Simulation summary

1. Cd2PtTe2Br4 [P-3m1]: r²SCAN mean electron effective mass 0.60 m_e